DFT results

## monoclinic W₄SeTe₇ in Cm, neutral vacant W site (VW) (site 2 of 4), calculated in a cell of 24 atoms
r2SCAN+rVV10 results
calculated gap between filled and empty levels: 0.000 eV

## rhombohedral SnZnTe₂ in R3m, In replacing Zn (InZn), site fraction 1/7
PBE+D3(BJ) results
calculated gap between filled and empty levels: 0.000 eV

## trigonal WMoS₃Se in P3m1, Nb replacing W (NbW) (site 1 of 2), site fraction 1/6
PW91 results
calculated gap between filled and empty levels: 0.000 eV

## trigonal In₆Te₃Se₂S in P3m1
PBE+D3 results
calculated gap between filled and empty levels: 0.137 eV

## trigonal Sn₃Ge₅Si₄ in P3m1, Al replacing Sn (AlSn) (next to 3 Ge and 1 Si), dopant: Al, 11.1%
DFT (PBEsol) results
calculated gap between filled and empty levels: 0.000 eV

## orthorhombic ScPdSb in Imm2, neutral vacant Pd site (VPd), +0.75% biaxial epitaxial strain on (110) (ordered-phase indexing), 24-atom simulation cell
DFT (LDA) results
calculated gap between filled and empty levels: 0.000 eV

## monoclinic In₅P₄Sb in Cm, neutral In self-interstitial (Inᵢ), calculated in a cell of 30 atoms
PBE+D3(BJ) results
calculated gap between filled and empty levels: 0.000 eV

## orthorhombic RuNiSi₂ in Pmn2₁, Al replacing Si (AlSi) (site 2 of 2), dopant: Al, 6.25%
mBJ results
calculated gap between filled and empty levels: 0.000 eV

## Sn2GeSeTe2 in P3m1, P substituting for Te (next to 3 Ge and 3 Sn), 1 in 8
DFT (LDA) results
calculated gap between filled and empty levels: 0.000 eV

## tetragonal BaMn₂Sb₂ in I4/mmm, Sr replacing Ba (SrBa), site fraction 1/5
DFT (PBEsol) results
calculated gap between filled and empty levels: 0.045 eV

## w-InN, Ti replacing In (TiIn), site fraction 1/18
DFT (PBEsol) results
calculated gap between filled and empty levels: 0.000 eV

## orthorhombic Sn₃SiO₈ in Cmmm, neutral interstitial H atom (Hᵢ), calculated in a cell of 24 atoms
DFT (PBE) results
calculated gap between filled and empty levels: 0.000 eV

## triclinic Nb₂AsP in P1, Mo replacing Nb (MoNb) (site 2 of 4), site fraction 1/12
DFT (r2SCAN) results
calculated gap between filled and empty levels: 0.000 eV

## YScAl4N6 in Cm, C substituting for N (next to 2 Al), 16.7% C
PBEsol0 results
calculated gap between filled and empty levels: 1.521 eV
net spin moment of the cell: 1 μB
largest spin moment on one atom: 0.350 μB

## rock-salt AgBr, Hg replacing Ag (HgAg), site fraction 1/16
PBE+D3(BJ) results
calculated gap between filled and empty levels: 0.000 eV

## zinc-blende GaSb in F4̄3m, As replacing Sb (AsSb), site fraction 1/16
DFT (PBE) results
calculated gap between filled and empty levels: 0.000 eV

## ZB GaAs, Ge replacing As (GeAs), site fraction 1/16
DFT (PBEsol) results
calculated gap between filled and empty levels: 0.000 eV

## CdHgSe2 in P-4m2, Bi substituting for Se, 6.25% Bi
DFT (PBEsol) results
remark: doubtful: the moment doesn't fit the electron count, so bands are partly filled on this k-mesh
calculated gap between filled and empty levels: 0.000 eV

## Mo2S2SeTe in P3m1, I substituting for Te, 1 in 4
vdW-DF-C09 results
calculated gap between filled and empty levels: 0.000 eV

## WMoSe4 in P-6m2, Sb substituting for W, under +2.4% of biaxial strain in the (0001) plane, 1 in 4
hybrid DFT (HSE06) results
remark: doubtful: the step to a band edge, which was taken from another method's bands, may not hold here
calculated gap between filled and empty levels: 0.000 eV

## monoclinic BiSb₃Se₃Te₃ in Cm, Br replacing Se (BrSe) (next to 6 Sb), site fraction 1/9
revPBE+D3(BJ) results
calculated gap between filled and empty levels: 0.000 eV

## Sb2Se3, I substituting for Se (site 1 of 3) in a sheet, 5.56% I
hybrid DFT (HSE06) results
calculated gap between filled and empty levels: 0.917 eV
net spin moment of the cell: 1 μB
largest spin moment on one atom: 0.340 μB

## antiperovskite Ca3SnO in Pm-3m
PBE+D3(BJ) results
calculated gap between filled and empty levels: 0.000 eV

## orthorhombic In₂Ga₂P₃Sb in Amm2
r2SCAN+D3(BJ) results
calculated gap between filled and empty levels: 0.152 eV

## triclinic SnSi₃Ge₄ in P1, Bi replacing Ge (BiGe) (site 1 of 4), site fraction 1/16
DFT (LDA) results
calculated gap between filled and empty levels: 0.000 eV

## trigonal In₂ScAlO₄ in P3̄m1, neutral Al antisite on the Sc site (AlSc), calculated in a cell of 32 atoms
PW91 results
calculated gap between filled and empty levels: 0.000 eV

## orthorhombic Al₆P₂AsSb₃ in Pmm2, Cd replacing Al (CdAl) (site 5 of 6), site fraction 1/24
DFT (r2SCAN) results
calculated gap between filled and empty levels: 0.000 eV

## sylvanite AuAgTe₄, neutral vacant Te site (VTe) (3-fold site), calculated in a cell of 24 atoms
DFT (PBEsol) results
calculated gap between filled and empty levels: 0.000 eV

## trigonal WMoSSe₃ in P3m1, neutral Mo self-interstitial (Moᵢ), calculated in a cell of 24 atoms
GFN1-xTB (tight binding) results
calculated gap between filled and empty levels: 0.000 eV

## trigonal GeSi₁₁ in P3m1, Co replacing Si (CoSi) (site 3 of 11), site fraction 1/33
DFT (LDA) results
remark: doubtful: the moment doesn't fit the electron count, so bands are partly filled on this k-mesh
calculated gap between filled and empty levels: 0.000 eV

## Al2NP in P3m1, Sn substituting for Al (4-fold site), under +1% of biaxial strain in the (0001) plane (on the ordered crystal's own axes), 1 in 18
DFT (LDA) results
calculated gap between filled and empty levels: 0.000 eV

## rhombohedral IrCo₃GeSi₃ in R3, neutral vacant Ir site (VIr), calculated in a cell of 32 atoms
DFT (PBE) results
calculated gap between filled and empty levels: 0.000 eV